When the (010) surface of Ba2CaMoO6 (C2/m) (11.7 Å film) is calculated with HSE06, the ionization energy is 5.92 eV. When a CaMg2PBi(11-20) slab (P3m1, no. 156) (film 8.9 angstroms in thickness) is calculated with optPBE-vdW, the ionization energy is 4.41 eV. When an isolated sheet of ordered PtS0.5Se1.5 (Pm, no. 6) (1 monolayer) is calculated with LDA (remark: doubtful), the ionization energy is 6.09 eV. In experiments on SnS (Pnma), the ionisation energy is 4.71 eV (single crystal, 300 K, XPS). When the (010) surface plane of tin(II) sulfide (SnS) (P212121, no. 19) (film 14.8 angstroms in thickness) is calculated with HSE06, the ionization energy is 5.31 eV. When an YScCSe(11-20) slab (P63mc, no. 186) (film 9.0 angstroms in thickness) is calculated with HSE06 (remark: doubtful: this k-mesh is coarse for a metal), the ionization energy is 4.33 eV. We ran PBEsol on an Ag2HgGeSe2Te2(110) slab (Fmm2, no. 42) (film 15.3 angstroms in thickness) and found that its ionization energy is 5.08 eV. We ran HSE06 on an isolated sheet of Te2As2S (remark: doubtful: the k-points may have missed a band edge, or a crossing of bands) and found that its ionization energy is 5.50 eV. We ran HISS on a KInSbH(11-20) slab (R3m, no. 160) (film 13.6 angstroms in thickness) and found that its ionization energy is 4.45 eV. We ran WC on an ordered AlP0.25As0.75(11-20) slab (P3m1, no. 156) (film 6.0 angstroms in thickness) and found that its ionization energy is 5.55 eV. When the (010) surface plane of potassium copper niobium selenide K2CuNbSe4 (Fddd, no. 70) (film 10.0 angstroms in thickness) is calculated with HISS, the ionization energy is 5.52 eV. Measurements on SnO2 (P42/mnm) find an ionisation energy of 8.6 eV. When the (001) surface plane of stannic oxide (SnO2) (Pnma, no. 62) (film 11.3 angstroms in thickness) is calculated with r2SCAN, the ionization energy is 8.47 eV. We ran HSE06 on a Ba2CoB2O6(100) slab (C2/m, no. 12) (film 8.3 angstroms in thickness) (remark: not the ground state) and found that its ionization energy is 4.65 eV. When the (110) surface plane of cesium indium chromium iodide Cs2InCrI6 (Fm-3m, no. 225) (film 16.6 angstroms in thickness) is calculated with HISS (remark: not the ground state), the ionization energy is 6.27 eV. When the (11-20) surface plane of strontium silver telluride SrAg2Te2 (P-3m1, no. 164) (film 6.9 angstroms in thickness) is calculated with PBEsol, the ionization energy is 4.29 eV. We ran r2SCAN+SOC on a HgInPSe(11-20) slab (R3m, no. 160) (film 12.6 angstroms in thickness) and found that its ionization energy is 5.50 eV. When an isolated sheet of AlB2N3 (P63/mcm, no. 193) (3-layer) is calculated with r2SCAN, the ionization energy is 5.53 eV. We ran vdW-DF3-opt2 on the (110) surface plane of thallium copper hafnium sulfide TlCuHfS3 (Cmcm, no. 63) (film 10.6 angstroms in thickness) and found that its ionization energy is 5.03 eV. When CdTe (F-43m) is measured, the ionisation energy is 5.8 eV. We ran HISS+SOC on the (010) surface plane of cadmium(II) telluride (CdTe) (Pbca, no. 61) (film 9.2 angstroms in thickness) and found that its ionization energy is 5.91 eV. When the (110) surface plane of indium tin selenide In2SnSe (I-42d, no. 122) (film 4.5 angstroms in thickness) is calculated with HSE06, the ionization energy is 5.09 eV. When the (010) surface of In3Ga2P3Sb2 (Cm) (8.4 Å film) is calculated with r2SCAN+D4, the ionization energy is 5.18 eV. We ran HSE06 on the (010) surface of RaSrCdSb2 (Cmc21) (9.4 Å film) and found that its ionization energy is 2.66 eV. When the (001) surface of BaTiO3 (P21/m) (12.6 Å film) is calculated with vdW-DF2, the ionization energy is 5.57 eV. When the (110) surface of Ca3SiO4Br2 (P-1) (8.8 Å film) is calculated with PBEsol, the ionization energy is 5.96 eV. When the (100) surface of HfS (I41md) (11.8 Å film) is calculated with r2SCAN, the ionization energy is 4.24 eV. We ran HSE06 on the (100) surface of PtGeS (Pca21) (5.9 Å film) and found that its ionization energy is 6.14 eV. We ran r2SCAN on the (010) surface plane of barium zinc antimonide BaZn2Sb2 (Pnma, no. 62) (film 4.5 angstroms in thickness) and found that its ionization energy is 4.17 eV. We ran HSE06 on the (11-20) surface of MgCdHg3S5 (R3m) (6.2 Å film) and found that its ionization energy is 6.27 eV. When the (110) surface plane of nickel aluminum sulfide NiAlS2 (I-42d, no. 122) (film 5.5 angstroms in thickness) is calculated with r2SCAN, the ionization energy is 5.08 eV. When the (100) surface of Sn3Ge2Si (I-4m2) (4.3 Å film, hydrogen-capped) is calculated with HSEsol, the ionization energy is 5.29 eV. When the (001) surface of AlP (P42/mnm) (11.7 Å film) is calculated with rSCAN, the ionization energy is 5.90 eV. When the (100) surface of GaAl2P2Sb (I-4m2) (4.0 Å film) is calculated with r2SCAN+SOC, the ionization energy is 5.02 eV. When an ordered Cs0.6Rb0.4I(100) slab (C2/m, no. 12) (film 7.6 angstroms in thickness) is calculated with PBEsol, the ionization energy is 4.71 eV.